{"compound": "La2Li3AlGa4", "space_group": "P-4m2", "method": "PET-OMat-S (machine-learned potential)", "polycrystalline shear modulus in the Voigt-Reuss-Hill approximation [GPa]": 25.14, "E_Hill [GPa]": 64.64, "elastic constant C11 [GPa]": 86.92, "elastic constant C12 [GPa]": 19.57, "elastic constant C13 [GPa]": 43.99, "elastic constant C33 [GPa]": 63.09}
{"compound": "Ga₆P₄SbAs", "space_group": "C222", "method": "GFN1-xTB (tight binding)", "polycrystalline shear modulus in the Voigt-Reuss-Hill approximation [GPa]": 31.91, "E_Hill [GPa]": 82.26, "Poisson's ratio from the Hill-averaged bulk and shear moduli": 0.289, "Vickers hardness (empirical model) [GPa]": 4.819, "vL (polycrystal) [km/s]": 4.993, "isotropic aggregate VS [km/s]": 2.721}
{"compound": "Ti8MoWIr6", "space_group": "I4/mmm", "method": "MACE-MPA-0 (machine-learned potential)", "polycrystalline shear modulus in the Voigt-Reuss-Hill approximation [GPa]": 39.96, "E_Hill [GPa]": 112.3, "elastic constant C11 [GPa]": 274.5, "elastic constant C12 [GPa]": 133.3, "elastic constant C13 [GPa]": 165.5, "elastic constant C33 [GPa]": 319.6}
{"compound": "AlFe₂Mn", "space_group": "P4/mmm", "method": "PET-OMat-S (machine-learned potential)", "polycrystalline shear modulus in the Voigt-Reuss-Hill approximation [GPa]": 61.92, "E_Hill [GPa]": 154.4, "elastic constant C11 [GPa]": 143.9, "elastic constant C12 [GPa]": 119.4, "elastic constant C13 [GPa]": 70.47, "elastic constant C33 [GPa]": 125.9}
{"compound": "Bi₂Ba₅OSe", "space_group": "P4/mmm", "method": "GGA-PBEsol", "polycrystalline shear modulus in the Voigt-Reuss-Hill approximation [GPa]": 20.39, "E_Hill [GPa]": 51.46, "elastic constant C11 [GPa]": 69.22, "elastic constant C12 [GPa]": 20.08, "elastic constant C13 [GPa]": 19.71}
{"compound": "Ba3Sr2CdO6", "space_group": "C2", "method": "MACE-MPA-0+D3(BJ) (machine-learned potential)", "polycrystalline shear modulus in the Voigt-Reuss-Hill approximation [GPa]": 34.98, "E_Hill [GPa]": 89.93, "Poisson's ratio from the Hill-averaged bulk and shear moduli": 0.285, "vL (polycrystal) [km/s]": 4.448, "isotropic aggregate VS [km/s]": 2.438, "Debye temperature from elastic constants [K]": 304.9}
{"compound": "CsGeBiCl₆", "space_group": "P312", "system": "cell parameters taken from CsGeBiBr₆", "method": "GGA-PBEsol", "polycrystalline shear modulus in the Voigt-Reuss-Hill approximation [GPa]": 1.43, "E_Hill [GPa]": 3.95, "elastic constant C11 [GPa]": 12.70, "elastic constant C12 [GPa]": 10.61, "elastic constant C13 [GPa]": 1.28}
{"compound": "Pd₄Os₃", "space_group": "C2/m", "method": "PET-OMat-S (machine-learned potential)", "polycrystalline shear modulus in the Voigt-Reuss-Hill approximation [GPa]": 113.8, "E_Hill [GPa]": 292.9, "Poisson's ratio from the Hill-averaged bulk and shear moduli": 0.287, "vL (polycrystal) [km/s]": 4.894, "isotropic aggregate VS [km/s]": 2.674, "Debye temperature from elastic constants [K]": 361.1}
{"compound": "CaLa2IrO6", "space_group": "R-3", "method": "MACE-MPA-0 (machine-learned potential)", "polycrystalline shear modulus in the Voigt-Reuss-Hill approximation [GPa]": 38.73, "E_Hill [GPa]": 103.4, "elastic constant C11 [GPa]": 185.1, "elastic constant C12 [GPa]": 88.38, "elastic constant C13 [GPa]": 65.49, "elastic constant C33 [GPa]": 146.5}
{"compound": "ZnHgCd₂Se₄", "space_group": "Imm2", "method": "Stillinger-Weber (force field)", "polycrystalline shear modulus in the Voigt-Reuss-Hill approximation [GPa]": 27.91, "E_Hill [GPa]": 71.96, "highest phonon frequency at q = 0 for the cell used in the calculation [cm-1]": 301.2, "E − E(Amm2 ordering) [meV per atom]": -0.876, "Poisson's ratio from the Hill-averaged bulk and shear moduli": 0.289, "vL (polycrystal) [km/s]": 3.858}
{"compound": "HfFr₂H₆", "space_group": "P3̄m1", "method": "PET-MAD-S 1.6 (machine-learned potential)", "polycrystalline shear modulus in the Voigt-Reuss-Hill approximation [GPa]": 6.36, "E_Hill [GPa]": 16.08, "elastic constant C11 [GPa]": 23.23, "elastic constant C12 [GPa]": 5.93, "elastic constant C13 [GPa]": 8.71, "elastic constant C33 [GPa]": 12.68}
{"compound": "Co₃Nb₂Si Laves phase", "method": "r2SCAN meta-GGA", "polycrystalline shear modulus in the Voigt-Reuss-Hill approximation [GPa]": 127.6, "E_Hill [GPa]": 327.0, "elastic constant C11 [GPa]": 458.4, "elastic constant C12 [GPa]": 141.4, "elastic constant C13 [GPa]": 151.2, "elastic constant C33 [GPa]": 440.7}
{"compound": "Ni₂Rh₃", "space_group": "R3̄m", "method": "SevenNet-l3i5 (machine-learned potential)", "polycrystalline shear modulus in the Voigt-Reuss-Hill approximation [GPa]": 85.87, "E_Hill [GPa]": 232.1, "elastic constant C11 [GPa]": 417.8, "elastic constant C12 [GPa]": 212.6, "elastic constant C13 [GPa]": 169.1, "elastic constant C33 [GPa]": 405.0}
{"compound": "PbCd₃Te₄", "space_group": "Pm3̄m", "method": "MACE-MPA-0 (machine-learned potential)", "polycrystalline shear modulus in the Voigt-Reuss-Hill approximation [GPa]": 18.33, "E_Hill [GPa]": 47.79, "elastic constant C11 [GPa]": 74.22, "elastic constant C12 [GPa]": 23.66, "elastic constant C44 [GPa]": 14.76, "Poisson's ratio from the Hill-averaged bulk and shear moduli": 0.303}
{"compound": "KLuS2", "space_group": "P63/mmc", "method": "CHGNet 0.3.0 (machine-learned potential)", "polycrystalline shear modulus in the Voigt-Reuss-Hill approximation [GPa]": 16.12, "E_Hill [GPa]": 42.59, "elastic constant C11 [GPa]": 61.99, "elastic constant C12 [GPa]": 30.29, "elastic constant C13 [GPa]": 28.86, "elastic constant C33 [GPa]": 56.74}
{"compound": "HfTi₅CrN₇", "space_group": "R3m", "method": "PET-OMat-S (machine-learned potential)", "polycrystalline shear modulus in the Voigt-Reuss-Hill approximation [GPa]": 152.2, "E_Hill [GPa]": 381.7, "elastic constant C11 [GPa]": 467.7, "elastic constant C12 [GPa]": 161.4, "elastic constant C13 [GPa]": 167.0, "elastic constant C33 [GPa]": 406.2}
{"compound": "Pd₂Ag₂Ba₂Sb₃", "space_group": "I4̄m2", "method": "PET-OMat-S (machine-learned potential)", "polycrystalline shear modulus in the Voigt-Reuss-Hill approximation [GPa]": 20.96, "E_Hill [GPa]": 55.21, "elastic constant C11 [GPa]": 80.68, "elastic constant C12 [GPa]": 26.01, "elastic constant C13 [GPa]": 39.29, "elastic constant C33 [GPa]": 84.34}
{"compound": "CaBaAsBr", "space_group": "R3̄m", "method": "SevenNet-0 (machine-learned potential)", "polycrystalline shear modulus in the Voigt-Reuss-Hill approximation [GPa]": 11.73, "E_Hill [GPa]": 30.69, "elastic constant C11 [GPa]": 50.16, "elastic constant C12 [GPa]": 28.33, "elastic constant C13 [GPa]": 20.00, "elastic constant C33 [GPa]": 25.32}
{"compound": "CdHgSTe", "space_group": "R3m", "method": "SevenNet-0 (machine-learned potential)", "polycrystalline shear modulus in the Voigt-Reuss-Hill approximation [GPa]": 9.21, "E_Hill [GPa]": 25.56, "elastic constant C11 [GPa]": 51.69, "elastic constant C12 [GPa]": 30.23, "elastic constant C13 [GPa]": 28.39, "elastic constant C33 [GPa]": 61.93}
{"compound": "MnFeSe₃", "space_group": "Cmc2₁", "method": "SevenNet-l3i5 (machine-learned potential)", "polycrystalline shear modulus in the Voigt-Reuss-Hill approximation [GPa]": 46.94, "E_Hill [GPa]": 120.0, "Poisson's ratio from the Hill-averaged bulk and shear moduli": 0.279, "vL (polycrystal) [km/s]": 4.692, "isotropic aggregate VS [km/s]": 2.599, "Debye temperature from elastic constants [K]": 337.8}
{"compound": "Bi₂PbBa", "space_group": "Cmcm", "method": "PET-MAD-S 1.6 (machine-learned potential)", "polycrystalline shear modulus in the Voigt-Reuss-Hill approximation [GPa]": 8.09, "E_Hill [GPa]": 22.37, "Poisson's ratio from the Hill-averaged bulk and shear moduli": 0.382, "vL (polycrystal) [km/s]": 2.227, "isotropic aggregate VS [km/s]": 0.973, "Debye temperature from elastic constants [K]": 98.15}
{"compound": "HgCd₇S₇Se", "space_group": "R3m", "method": "SevenNet-l3i5 (machine-learned potential)", "polycrystalline shear modulus in the Voigt-Reuss-Hill approximation [GPa]": 15.33, "E_Hill [GPa]": 41.88, "elastic constant C11 [GPa]": 77.01, "elastic constant C12 [GPa]": 42.00, "elastic constant C13 [GPa]": 37.47, "elastic constant C33 [GPa]": 80.46}
{"compound": "Ti₄ZrS₁₀", "space_group": "P3̄m1", "method": "rVV10", "polycrystalline shear modulus in the Voigt-Reuss-Hill approximation [GPa]": 27.01, "E_Hill [GPa]": 66.53, "elastic constant C11 [GPa]": 137.0, "elastic constant C12 [GPa]": 30.20, "elastic constant C13 [GPa]": 12.21, "elastic constant C33 [GPa]": 45.75}
{"compound": "RuFe₆Ge", "space_group": "P4/mmm", "method": "PET-OMat-S (machine-learned potential)", "polycrystalline shear modulus in the Voigt-Reuss-Hill approximation [GPa]": 70.43, "E_Hill [GPa]": 178.3, "elastic constant C11 [GPa]": 251.0, "elastic constant C12 [GPa]": 23.36, "elastic constant C13 [GPa]": 105.1, "elastic constant C33 [GPa]": 172.8}